Simulation summary

Task: estimate the ωB97M-V//ωB97X-D3(BJ) result for OH⁻ formation from ZrCl2(OH)2 by gas-phase DEA with loss of neutral ZrCl2(OH) (remark: not checked against measurements).
Answer: E_th (thermochemical, 0 K) 3.67 eV